Relaxed structures from a DFT study of interstitial B in MgZn3Se4 (P-43m)

They can include metastable forms and reference structures, such as a clean host or a free molecule. Learned potentials proposed many of the starting structures, and made any amorphous part.

A periodic cell (BMg6Se24Zn18, charge +1), relaxed in r2SCAN with forces of up to 0.30 eV/Å left:
49
Lattice="-5.7376 -5.7376 5.7376 -5.7376 5.7376 5.7376 -5.7376 0 -11.4751" pbc="T T T"
Se -7.324 1.419 -7.199
Zn -8.918 2.709 -5.884
Zn -8.663 -2.891 -5.76
Mg -5.843 0.097 -5.615
Se -10.081 -4.274 -4.276
Se -7.311 -1.477 -4.258
Se -10.251 1.413 -4.311
Se -12.878 -1.503 -4.181
Zn -8.934 -0.148 -2.998
Zn -2.752 -0.063 -2.967
Zn -5.774 -2.873 -2.926
Zn -11.524 -2.948 -2.787
Zn -11.612 2.845 -2.842
B -6.779 2.932 -2.819
Se -7.57 1.492 -1.693
Se -4.268 -1.447 -1.601
Se -10.084 -1.564 -1.387
Se -12.988 1.397 -1.404
Se -10.217 4.314 -1.418
Mg -5.751 0.112 -0.248
Zn -8.49 -2.892 -0.064
Zn -8.831 2.925 -0.002
Mg -11.612 -0.161 0.092
Se -7.111 -1.391 1.31
Se -4.27 1.46 1.331
Se -7.189 4.218 1.277
Se -9.852 -4.263 1.435
Se -1.521 -1.477 1.444
Se -10.083 1.395 1.429
Se -13.347 -1.668 1.505
Zn -8.38 0.17 2.698
Zn -5.676 2.928 2.704
Zn -5.706 -2.836 2.78
Zn -2.944 -0.037 2.812
Zn -14.56 0.042 2.968
Zn -10.582 -2.576 3.117
Se -7.13 -4.296 4.175
Se -4.308 -1.476 4.247
Se -12.92 1.395 4.187
Se -7.117 1.624 4.162
Se -9.419 -1.165 4.49
Mg -5.894 -0.053 5.628
Zn -8.62 2.902 5.649
Mg -11.388 -0.012 5.654
Mg -5.761 5.698 5.713
Zn -8.376 -2.976 5.81
Se -9.984 1.501 7.148
Zn -8.601 0.017 8.552
Se -10.048 -1.428 9.9

A periodic cell (BMg6Se24Zn18, charge +1), relaxed in r2SCAN with forces of up to 0.22 eV/Å left:
49
Lattice="-5.7376 -5.7376 5.7376 -5.7376 5.7376 5.7376 -5.7376 0 -11.4751" pbc="T T T"
Zn -8.519 -0.011 -8.435
Se -9.919 -1.529 -7.139
Se -7.15 1.443 -6.847
Zn -9.427 3.589 -6.532
Zn -8.525 -2.926 -5.681
Mg -11.324 -0.016 -5.676
Mg -5.582 -0.13 -5.604
B -8.3 2.521 -5.357
Se -9.974 -4.306 -4.195
Se -7.094 -1.589 -4.209
Se -12.845 -1.456 -4.179
Se -9.653 1.368 -4.213
Se -12.838 4.285 -4.194
Zn -2.795 -0.007 -2.861
Zn -11.349 2.795 -2.889
Zn -11.429 -2.888 -2.719
Zn -8.405 -0.153 -2.733
Zn -5.587 2.763 -2.745
Se -4.198 -1.46 -1.487
Se -12.846 1.416 -1.451
Se -9.966 4.181 -1.471
Se -9.915 -1.527 -1.395
Se -7.079 1.38 -1.37
Zn -8.497 -2.934 0.028
Mg -11.483 -0.162 0.044
Zn -8.64 2.711 -0.033
Mg -5.574 -0.03 0.104
Se -7.314 4.214 1.35
Se -9.909 -4.286 1.499
Se -12.923 -1.815 1.483
Se -7.136 -1.47 1.486
Se -9.993 1.327 1.495
Se -4.135 1.488 1.592
Zn -5.87 2.822 2.705
Zn -5.677 -2.843 2.879
Zn -14.309 -0.135 2.856
Zn -8.523 -0.042 2.922
Zn -11.371 2.759 2.924
Se -12.912 1.374 4.239
Se -7.262 -4.138 4.276
Se -9.973 -1.437 4.338
Se -7.09 1.46 4.327
Zn -8.484 2.974 5.691
Mg -5.857 -5.551 5.793
Zn -8.579 -2.791 5.808
Mg -11.459 0.001 5.792
Se -9.951 1.629 7.078
Zn -8.503 0.213 8.428
Se -10.586 -0.797 9.364

A periodic cell (BMg6Se24Zn18, atomic moments summing to 0.5 μB), relaxed in r2SCAN:
49
Lattice="-5.7376 -5.7376 5.7376 -5.7376 5.7376 5.7376 -5.7376 0 -11.4751" pbc="T T T"
Zn -8.6 -0.011 -8.585
Se -7.104 1.452 -7.282
Se -10.005 4.245 -7.201
Se -9.93 -1.422 -7.074
Zn -8.563 2.788 -5.851
Zn -8.452 -2.846 -5.736
Mg -11.504 0.024 -5.689
Mg -5.514 0.182 -5.738
Mg -11.479 5.677 -5.7
Se -9.954 -4.273 -4.381
Se -7.033 -1.346 -4.359
Se -9.985 1.52 -4.298
Se -12.941 4.241 -4.205
Zn -11.471 -2.881 -3.023
Zn -8.529 0.064 -2.984
Zn -14.346 -0.008 -2.834
Zn -11.437 2.871 -2.818
Zn -2.907 -0.098 -2.602
Se -9.955 -1.466 -1.702
Se -9.917 4.315 -1.489
Se -12.858 1.417 -1.442
Se -7.165 1.414 -1.438
Se -4.398 -1.554 -1.324
Zn -8.323 -3.054 -0.901
Mg -11.342 -0.084 -0.019
Zn -8.495 2.905 -0.031
Mg -5.913 -0.129 0.18
B -8.118 -3.272 1.084
Se -12.843 -1.641 1.34
Se -9.83 1.418 1.381
Se -4.363 1.401 1.531
Se -7.284 4.335 1.562
Se -9.858 -4.152 1.769
Se -7.328 -1.561 1.895
Zn -14.353 -0.181 2.571
Zn -11.282 2.913 2.637
Zn -5.779 2.891 2.882
Zn -11.445 -2.756 3.074
Zn -5.673 -2.907 3.157
Zn -8.788 0.005 3.156
Se -12.678 1.2 3.638
Se -7.243 1.516 4.343
Se -7.26 -4.287 4.457
Se -10.244 -1.3 4.586
Zn -8.777 -2.837 5.779
Zn -8.645 2.845 5.855
Mg -12.133 0.682 6.077
Se -7.27 -1.468 7.192
Se -10.055 1.506 7.345

A periodic cell (BMg6Se24Zn18, atomic moments summing to 0.7 μB), relaxed in r2SCAN with forces of up to 0.28 eV/Å left:
49
Lattice="-5.7376 -5.7376 5.7376 -5.7376 5.7376 5.7376 -5.7376 0 -11.4751" pbc="T T T"
Zn -8.558 0.006 -8.646
Se -9.927 -1.462 -7.262
Se -7.282 1.43 -7.101
Mg -11.508 -5.661 -5.656
Mg -5.766 -0.03 -5.698
Zn -8.696 2.86 -5.678
Zn -8.677 -2.798 -5.594
Se -12.937 4.257 -4.266
Se -7.211 -1.455 -4.176
Se -10.054 1.442 -4.16
Se -10.103 -4.177 -4.133
B -12.917 -1.392 -3.357
Zn -2.926 -0.116 -2.922
Zn -5.832 2.861 -2.948
Zn -8.6 -0.017 -2.786
Zn -11.534 2.88 -2.797
Zn -11.516 -2.764 -2.587
Zn -14.252 -0.04 -2.596
Se -10.03 4.282 -1.451
Se -7.193 -4.292 -1.434
Se -4.283 -1.497 -1.414
Se -7.196 1.475 -1.447
Se -9.911 -1.447 -1.295
Se -12.967 1.59 -1.29
Mg -11.495 0.016 0.041
Mg -5.75 -0.006 0.034
Zn -8.635 2.853 -0.021
Zn -8.537 -2.913 0.089
Se -7.223 4.266 1.396
Se -10.032 -4.29 1.48
Se -7.158 -1.49 1.535
Se -13.028 -1.44 1.458
Se -10.009 1.483 1.487
Se -4.272 1.501 1.471
Zn -5.771 2.948 2.835
Zn -5.681 -2.919 2.879
Zn -14.392 0.037 2.89
Zn -8.605 -0.009 2.855
Zn -11.477 2.848 2.914
Se -7.222 -4.406 4.145
Se -10.118 -1.459 4.157
Se -7.239 1.541 4.202
Se -4.38 4.263 4.371
Zn -8.865 -3.112 5.388
Mg -5.546 0.23 5.5
Mg -11.426 0.017 5.773
Zn -8.62 2.83 5.792
Se -7.089 -1.635 6.248
Se -9.917 1.385 7.297

A periodic cell (BMg6Se24Zn18, charge -1), relaxed in r2SCAN with forces of up to 0.17 eV/Å left:
49
Lattice="-5.7376 -5.7376 5.7376 -5.7376 5.7376 5.7376 -5.7376 0 -11.4751" pbc="T T T"
B -7.164 2.333 -7.026
Se -7.789 0.485 -6.862
Mg -11.248 0.062 -5.774
Mg -11.455 -5.694 -5.733
Zn -8.651 -2.914 -5.694
Mg -5.722 -0.153 -5.61
Zn -8.345 3.185 -5.616
Se -9.9 1.619 -4.253
Se -10.102 -4.203 -4.182
Se -7.227 -1.574 -4.137
Zn -2.924 -0.016 -2.903
Zn -8.572 0.083 -2.875
Zn -11.455 2.831 -2.836
Zn -11.627 -2.777 -2.712
Se -4.268 -1.491 -1.468
Se -9.949 -1.334 -1.46
Se -12.953 1.469 -1.445
Se -7.147 1.498 -1.434
Se -9.999 4.253 -1.418
Se -7.235 -4.227 -1.314
Zn -8.658 -2.763 0.018
Mg -11.482 0.007 0.035
Mg -5.691 0.018 0.018
Zn -8.585 2.86 0.026
Se -10.073 -4.223 1.457
Se -7.196 -1.447 1.467
Se -9.989 1.482 1.506
Se -4.189 1.459 1.484
Se -7.195 4.26 1.492
Se -12.897 -1.195 1.761
Zn -2.984 -0.391 2.624
Zn -5.847 -3.009 2.8
Zn -11.467 -2.795 2.93
Zn -8.577 0.002 2.872
Zn -5.663 2.896 2.893
Zn -14.447 0.167 3.018
Zn -11.498 2.798 2.953
Se -4.416 -1.7 4.207
Se -7.107 1.426 4.216
Se -7.275 -4.328 4.261
Se -9.948 -1.454 4.308
Zn -8.568 2.773 5.626
Mg -11.475 -0.035 5.749
Zn -8.519 -2.833 5.77
Se -7.129 -1.342 7.12
Se -9.998 1.456 7.147
Se -7.138 4.122 7.064
Zn -8.581 0.007 8.562
Se -10 -1.379 9.993

A periodic cell (BMg6Se24Zn18, charge -2, atomic moments summing to 0.5 μB), relaxed in r2SCAN with forces of up to 0.13 eV/Å left:
49
Lattice="-5.7376 -5.7376 5.7376 -5.7376 5.7376 5.7376 -5.7376 0 -11.4751" pbc="T T T"
Se -7.093 -1.351 -10.117
Se -7.149 1.507 -7.24
Zn -9.083 -2.61 -5.904
Mg -5.812 -0.008 -5.689
Zn -8.569 2.842 -5.728
Mg -11.252 -5.446 -5.638
B -10.163 -3.646 -4.571
Se -4.182 1.342 -4.264
Se -10.004 1.452 -4.276
Se -7.299 -1.441 -4.243
Zn -11.329 -2.959 -3.083
Zn -5.871 -2.866 -2.857
Zn -11.479 2.882 -2.946
Zn -8.71 -0.081 -2.781
Zn -2.793 -0.051 -2.825
Zn -14.348 0.077 -2.844
Zn -5.574 2.58 -2.714
Se -13.049 1.701 -1.563
Se -15.739 -1.457 -1.468
Se -4.29 -1.475 -1.469
Se -10.233 -1.356 -1.35
Se -7.245 1.368 -1.362
Se -7.242 -4.272 -1.335
Se -10.064 4.126 -1.302
Zn -8.771 -2.793 -0.035
Mg -5.725 -0.045 0.065
Mg -11.969 0.104 0.14
Zn -8.666 2.727 0.13
Se -14.662 0.542 1.247
Se -4.234 1.541 1.368
Se -7.317 -1.448 1.452
Se -10.172 1.405 1.53
Se -7.193 4.2 1.489
Se -12.715 -1.879 1.613
Zn -2.732 0.145 2.719
Zn -5.789 -2.803 2.82
Zn -8.679 0.016 2.887
Zn -5.657 2.86 2.88
Zn -14.073 -0.479 3.233
Se -4.371 -1.147 3.943
Se -7.233 1.501 4.249
Se -7.171 -4.24 4.255
Se -10.026 -1.472 4.301
Zn -8.526 -2.78 5.722
Mg -5.761 0.008 5.727
Zn -8.569 2.936 5.739
Mg -11.469 0.013 5.806
Se -7.256 -1.368 7.223
Se -10.014 1.547 7.2

A periodic cell (BMg6Se24Zn18, atomic moments summing to 0.5 μB), relaxed in r2SCAN:
49
Lattice="-5.7376 -5.7376 5.7376 -5.7376 5.7376 5.7376 -5.7376 0 -11.4751" pbc="T T T"
Se -7.272 -1.415 -9.936
Se -7.896 1.203 -6.962
Mg -5.458 0.668 -6.405
Zn -8.413 -2.752 -5.705
Mg -11.531 -0.064 -5.634
Zn -8.894 2.935 -5.594
Mg -11.5 -5.56 -5.534
Se -6.911 -1.291 -4.502
Se -9.74 -4.144 -4.138
Se -10.132 1.439 -4.126
Zn -8.377 0.01 -3.077
Zn -2.9 -0.034 -2.887
Zn -11.538 2.915 -2.783
Zn -12.413 -3.067 -2.602
B -10.428 -3.291 -2.39
Se -9.645 -1.552 -1.618
Se -9.942 4.338 -1.556
Se -4.276 -1.493 -1.495
Se -7.178 1.518 -1.545
Se -12.935 1.425 -1.44
Mg -11.331 -0.116 -0.179
Mg -5.774 -0.001 -0.075
Zn -8.6 2.903 -0.056
Zn -8.394 -2.91 0.035
Se -12.862 -1.538 1.306
Se -9.923 -4.241 1.404
Se -9.969 1.424 1.359
Se -7.135 -1.44 1.518
Se -4.401 1.477 1.462
Se -7.208 4.274 1.458
Zn -11.45 2.911 2.711
Zn -11.42 -2.883 2.778
Zn -3.22 -0.181 2.83
Zn -14.114 -0.08 2.821
Zn -8.585 0.03 2.849
Zn -5.838 -2.954 2.935
Zn -5.796 2.893 2.932
Se -10.025 -1.447 4.197
Se -12.788 1.461 4.215
Se -7.302 -4.304 4.341
Se -7.218 1.455 4.333
Se -4.409 -1.636 4.386
Se -4.422 4.388 4.38
Zn -8.749 -2.874 5.71
Mg -11.427 -0.015 5.744
Zn -8.622 2.894 5.757
Se -7.446 -1.462 7.246
Se -10.054 1.511 7.233
Zn -8.733 0.059 8.679

A periodic cell (BMg12Se48Zn36, charge +3), relaxed in r2SCAN:
97
Lattice="5.7376 11.4751 5.7376 5.7376 5.7376 -11.4751 -5.7376 11.4751 -5.7376" pbc="T T T"
Se 1.467 18.664 -15.742
Zn 0.036 14.386 -14.344
Se 4.249 12.941 -12.938
Se 1.488 15.752 -12.942
Se 4.247 24.418 -12.92
Mg 5.725 5.738 -11.462
Mg 0.052 11.488 -11.477
Mg 5.719 11.497 -11.479
Zn 2.866 14.352 -11.472
Mg 0.005 17.22 -11.525
Mg 5.729 17.21 -11.474
Zn 2.874 20.085 -11.545
Zn 2.882 8.637 -11.449
Se 1.508 18.66 -10.054
Se 4.285 10.019 -10.001
Se 1.487 12.948 -10.004
Se 7.189 12.946 -9.991
Se -1.414 15.705 -10.043
Se 4.262 15.752 -10.007
Se 7.167 18.704 -10.006
Se 4.257 21.462 -10.015
Se 7.188 24.411 -9.994
Zn 3.191 23.292 -8.938
Zn 2.877 5.751 -8.608
Zn 0.065 8.605 -8.598
Zn 5.739 8.599 -8.631
Zn -2.894 11.523 -8.585
Zn 2.874 11.463 -8.618
Zn 8.575 11.491 -8.583
Zn 0.016 14.286 -8.598
Zn 5.704 14.355 -8.602
Zn 2.87 17.189 -8.612
Zn 5.771 20.115 -8.594
Zn 8.496 17.318 -8.501
Se 4.274 7.212 -7.218
Se 1.477 10.01 -7.199
Se 7.195 10.001 -7.218
Se -1.461 12.935 -7.194
Se 4.26 12.939 -7.221
Se 1.486 15.711 -7.225
Se 7.166 15.744 -7.189
Se 4.311 18.655 -7.232
Se 9.995 18.704 -7.169
Se 7.22 21.485 -7.202
Se 4.297 24.443 -7.181
Se 1.303 21.242 -7.018
B 0.384 19.744 -6.104
Zn 2.879 8.6 -5.784
Mg 5.731 11.477 -5.784
Zn 2.849 14.279 -5.754
Mg -0.008 5.79 -5.735
Mg -0.007 11.447 -5.732
Zn -2.862 14.292 -5.721
Zn 8.594 14.398 -5.736
Mg -0.022 16.972 -5.704
Mg 5.762 17.221 -5.704
Zn 3.226 20.111 -5.696
Se 1.255 18.935 -4.521
Se -1.468 9.978 -4.277
Se 4.208 10.069 -4.315
Se 1.459 12.926 -4.273
Se 7.165 12.965 -4.293
Se 4.283 15.694 -4.304
Se 10.001 15.742 -4.256
Se 7.222 18.691 -4.266
Se 1.496 7.232 -4.244
Se -1.526 15.704 -4.211
Se 4.337 21.554 -4.197
Zn 2.567 5.373 -3.195
Zn 5.733 8.645 -3.204
Zn -2.862 11.46 -2.885
Zn -0.021 14.283 -2.887
Zn -0.041 8.593 -2.837
Zn 2.845 11.513 -2.832
Zn 5.763 14.357 -2.83
Zn -0.179 20.255 -2.73
Zn 3.169 16.85 -2.555
Se 1.466 10.002 -1.474
Se -1.468 12.922 -1.474
Se 4.269 12.963 -1.467
Se 7.201 15.779 -1.461
Se 4.239 18.705 -1.501
Se 1.473 21.49 -1.47
Se 1.454 4.238 -1.431
Se 1.431 15.685 -1.442
Se 4.542 7.463 -1.239
Zn 8.583 14.357 -0.033
Mg 0.015 17.214 -0.001
Zn 2.832 20.073 0.029
Mg 5.656 11.569 0.096
Zn 2.883 14.327 0.059
Zn 2.735 8.773 0.178
Se 7.215 12.977 1.474
Se 4.28 15.762 1.467
Se 4.171 10.149 1.566
Zn 5.694 14.336 2.885
Zn 2.867 17.209 2.868

A periodic cell (BMg12Se48Zn36, charge +1), relaxed in r2SCAN:
97
Lattice="5.7376 11.4751 5.7376 5.7376 5.7376 -11.4751 -5.7376 11.4751 -5.7376" pbc="T T T"
Mg 0.055 17.347 -17.061
Se 1.839 21.386 -13.093
Se 1.445 15.784 -12.95
Se 4.224 12.929 -12.902
Zn 2.839 14.364 -11.475
Mg -0.07 17.248 -11.512
Mg 5.691 11.447 -11.426
Zn 3.066 19.943 -11.416
Se 3.879 10.153 -10.149
Se 1.475 18.67 -10.067
Se 1.37 13.033 -10.033
Se 4.293 15.721 -10.02
Se -1.521 15.777 -10.021
Se 4.285 21.493 -10.013
Se 7.199 24.435 -9.995
Zn 4.769 8.597 -8.596
B 6.729 8.608 -8.603
Zn -2.883 11.491 -8.608
Zn 2.684 11.601 -8.575
Zn 5.758 14.319 -8.614
Zn -0.033 14.435 -8.618
Zn 2.887 17.203 -8.649
Zn 0.015 20.075 -8.64
Zn 5.717 20.053 -8.638
Zn 8.587 22.946 -8.608
Zn 2.855 22.955 -8.625
Zn 5.72 25.83 -8.615
Se 7.111 21.503 -7.272
Se 1.391 10.034 -7.189
Se 4.294 12.886 -7.237
Se -1.44 12.957 -7.246
Se 1.519 15.736 -7.234
Se 7.213 15.734 -7.214
Se 4.246 18.679 -7.236
Se 1.469 21.479 -7.234
Se 4.237 24.441 -7.23
Se 3.851 7.039 -7.067
Se 10.021 18.701 -7.129
Mg 5.814 11.339 -5.887
Zn 2.899 14.306 -5.763
Zn -2.669 14.485 -5.835
Mg 5.681 17.174 -5.782
Mg 0.147 17.291 -5.782
Zn 8.413 20.038 -5.841
Zn 2.894 20.11 -5.754
Mg 5.698 22.974 -5.752
Mg -0.04 11.497 -5.715
Zn 8.624 14.368 -5.738
Zn 2.682 8.639 -5.626
Se 7.206 12.874 -4.369
Se -1.446 9.971 -4.258
Se 4.298 9.974 -4.347
Se 1.505 12.907 -4.296
Se 4.255 15.711 -4.284
Se -1.271 15.785 -4.323
Se 9.999 15.791 -4.257
Se 7.102 18.655 -4.296
Se 4.258 21.508 -4.265
Se 1.371 7.173 -4.198
Se -3.911 13.07 -4.154
Se 1.519 18.753 -4.232
Zn -2.614 17.332 -3.012
Zn 2.904 11.432 -2.904
Zn 5.692 14.227 -2.94
Zn 0.11 14.331 -2.876
Zn 8.393 17.083 -2.916
Zn 2.888 17.218 -2.879
Zn 5.694 20.089 -2.865
Zn 2.84 5.746 -2.845
Zn -0.04 8.575 -2.8
Zn 0.063 20.167 -2.82
Zn -2.682 11.374 -2.727
Se 4.306 7.195 -1.487
Se 1.523 9.959 -1.487
Se 4.257 12.887 -1.477
Se 7.081 15.624 -1.485
Se 1.512 15.745 -1.457
Se 4.257 18.686 -1.454
Se 1.45 4.262 -1.426
Se -1.284 12.883 -1.432
Se -1.392 18.735 -1.449
Se 1.473 21.584 -1.371
Zn 2.917 8.588 -0.005
Mg 5.748 11.457 -0.002
Zn 2.89 14.316 0.001
Zn 8.571 14.336 -0.001
Mg 0.036 17.208 -0.002
Mg 5.708 17.182 -0.008
Zn 2.854 20.083 0.008
Mg 0.134 11.398 0.057
Se 1.502 7.178 1.459
Se 4.295 10.004 1.488
Se 1.521 12.932 1.508
Se 7.184 12.944 1.482
Se 4.256 15.732 1.488
Zn 2.923 11.472 2.912
Zn 5.718 14.337 2.886

A periodic cell (BMg12Se48Zn36, charge -1), relaxed in r2SCAN:
97
Lattice="5.7376 11.4751 5.7376 5.7376 5.7376 -11.4751 -5.7376 11.4751 -5.7376" pbc="T T T"
Zn 2.879 11.491 -14.327
Zn 2.889 22.958 -14.298
Zn 3.016 16.8 -14.093
Se 4.278 12.923 -12.894
Se 4.247 18.634 -12.938
Se 4.284 24.456 -12.921
Se 1.417 15.616 -12.777
Mg 0.011 11.473 -11.485
Mg 5.752 17.224 -11.457
Mg -0.005 17.297 -11.514
Zn 2.851 20.094 -11.5
Zn 2.889 8.651 -11.447
Mg 5.742 11.422 -11.434
Zn 2.896 14.27 -11.364
Se -1.432 15.774 -10.083
Se 4.166 10.097 -9.959
Se 1.412 12.944 -9.969
Se 7.213 12.943 -9.985
Se 4.287 15.757 -9.979
Se 1.468 18.711 -9.999
Se 4.275 21.479 -10.02
Zn 5.817 8.618 -8.753
Zn 2.877 5.804 -8.584
Zn 0.013 8.651 -8.598
Zn -2.844 11.544 -8.584
Zn 2.796 11.521 -8.557
Zn -0.05 14.365 -8.608
Zn 5.758 14.357 -8.583
Zn 2.861 17.229 -8.602
Zn 5.739 20.09 -8.617
Zn 2.871 22.95 -8.621
Zn 5.739 25.808 -8.605
Se 4.284 7.294 -7.245
Se 1.372 10.097 -7.156
Se 7.201 10.06 -7.166
Se 4.262 12.971 -7.19
Se -1.568 13.112 -7.207
Se 1.468 15.753 -7.225
Se 7.228 15.78 -7.192
Se 4.276 18.697 -7.208
Se 1.478 21.504 -7.202
Se 7.21 21.477 -7.217
Se 4.265 24.409 -7.214
Zn 2.867 8.692 -5.809
Zn -3.192 14.707 -5.791
Mg 0.006 17.223 -5.763
Mg 0.003 5.748 -5.748
Zn -2.822 8.608 -5.726
Mg 5.744 11.519 -5.722
Mg -0.217 11.554 -5.709
Zn 2.83 14.344 -5.733
Zn 8.617 14.373 -5.715
Mg 5.735 17.23 -5.725
Zn 2.896 20.112 -5.731
Se -3.603 11.985 -4.617
Se 1.527 7.242 -4.373
B -4.345 13.768 -4.418
Se 4.263 10.048 -4.276
Se 1.41 12.939 -4.285
Se 7.213 12.975 -4.252
Se 4.254 15.747 -4.28
Se -1.452 15.821 -4.269
Se 1.493 18.673 -4.314
Se 7.199 18.712 -4.269
Se 4.275 21.514 -4.264
Se -1.283 9.789 -4.196
Se 9.997 15.76 -4.228
Zn 2.976 5.85 -3.023
Zn 0.011 2.917 -2.925
Zn 5.743 8.657 -2.874
Zn 2.836 11.491 -2.888
Zn -0.067 14.34 -2.9
Zn 5.731 14.375 -2.863
Zn 2.856 17.209 -2.875
Zn 0.027 20.042 -2.902
Zn 0.142 8.458 -2.788
Se 1.408 4.535 -1.744
Se 1.511 21.41 -1.557
Se 4.289 7.248 -1.478
Se 4.252 12.96 -1.485
Se 1.434 15.739 -1.489
Se 7.211 15.765 -1.482
Se 4.277 18.675 -1.496
Se 1.493 10.01 -1.438
Mg 0.003 22.821 -0.054
Zn 2.881 8.616 0.031
Mg 5.728 11.494 -0.013
Zn 2.845 14.36 -0.025
Zn 8.609 14.358 -0.023
Mg 0.007 17.225 0.001
Se 7.202 12.961 1.44
Se 4.231 15.764 1.433
Se 4.29 10.023 1.486
Se 1.493 12.947 1.483
Se 1.48 18.693 1.469
Zn 2.92 11.517 2.903
Se 4.347 12.989 4.307

A periodic cell (BMg12Se48Zn36, atomic moments summing to 0.6 μB), relaxed in r2SCAN:
97
Lattice="5.7376 11.4751 5.7376 5.7376 5.7376 -11.4751 -5.7376 11.4751 -5.7376" pbc="T T T"
B 1.343 19.521 -15.789
Zn 3.098 16.85 -14.109
Se 4.268 12.949 -12.935
Se 1.44 15.658 -12.852
Se 4.253 18.663 -12.942
Se 4.281 24.45 -12.926
Zn 2.855 8.648 -11.45
Mg 5.718 11.48 -11.457
Zn -2.863 14.347 -11.484
Mg 5.745 17.217 -11.457
Mg -0.012 17.277 -11.512
Zn 2.836 20.091 -11.478
Mg 5.733 22.957 -11.474
Zn 2.874 14.287 -11.398
Se 4.14 10.143 -10.004
Se 1.417 12.949 -9.977
Se 7.204 12.949 -9.997
Se -1.452 15.771 -10.049
Se 4.269 15.753 -9.994
Se 1.46 18.695 -10
Se 7.211 18.69 -10
Se 4.264 21.479 -10.019
Zn 5.756 8.819 -8.718
Zn 2.884 5.785 -8.586
Zn 0.005 8.62 -8.606
Zn -2.849 11.519 -8.585
Zn 8.603 11.511 -8.561
Zn -0.036 14.368 -8.603
Zn 5.742 14.358 -8.598
Zn 2.866 17.229 -8.597
Zn 8.611 17.239 -8.59
Zn 5.729 20.091 -8.614
Zn 2.863 22.944 -8.617
Zn 5.735 25.792 -8.608
Zn 2.79 11.535 -8.543
Se 4.327 7.291 -7.285
Se 1.419 10.038 -7.176
Se 4.258 12.977 -7.192
Se -1.527 13.057 -7.18
Se 1.462 15.753 -7.217
Se 7.208 15.765 -7.195
Se 4.273 18.698 -7.202
Se 10.025 18.726 -7.182
Se 1.471 21.493 -7.203
Se 7.201 21.484 -7.22
Se 4.263 24.405 -7.211
Se 7.204 10.087 -7.147
Zn 2.897 8.629 -5.799
Mg 0.001 17.22 -5.76
Mg -0.078 11.523 -5.734
Mg 5.707 11.517 -5.703
Zn 8.58 14.337 -5.726
Zn 2.849 14.366 -5.73
Zn -2.987 14.597 -5.737
Mg 5.731 17.226 -5.726
Zn 2.878 20.101 -5.732
Mg 5.737 22.944 -5.738
Se -3.813 12.024 -4.613
Se 1.529 7.198 -4.339
Se -1.317 9.841 -4.253
Se 4.254 10.017 -4.268
Se 1.45 12.949 -4.277
Se 4.267 15.748 -4.264
Se 1.486 18.658 -4.308
Se 7.203 18.695 -4.269
Se 4.269 21.499 -4.257
Se 7.194 12.958 -4.245
Se 9.969 15.718 -4.236
Se -1.452 15.804 -4.229
Zn -2.864 5.738 -2.864
Zn 2.925 5.786 -2.936
Zn 5.738 8.635 -2.871
Zn 2.854 11.48 -2.875
Zn -0.008 14.337 -2.879
Zn 5.734 14.361 -2.851
Zn 2.86 17.204 -2.874
Zn -0.003 20.029 -2.935
Zn 0.121 8.498 -2.837
Se 1.423 4.396 -1.591
Se 1.498 21.384 -1.572
Se 4.272 7.23 -1.467
Se 1.476 10.01 -1.455
Se 4.26 12.948 -1.469
Se 1.45 15.744 -1.472
Se 7.223 15.756 -1.474
Se 4.281 18.66 -1.484
Zn 2.87 8.619 0.015
Mg 5.739 11.486 -0.002
Zn 2.855 14.348 -0.014
Mg 5.748 17.202 -0.004
Zn 2.891 20.047 -0.01
Se 4.27 10.026 1.476
Se 7.209 12.956 1.461
Se 4.25 15.748 1.45
Se 1.473 18.681 1.467
Zn 5.736 14.361 2.831
Mg 5.603 11.25 5.566
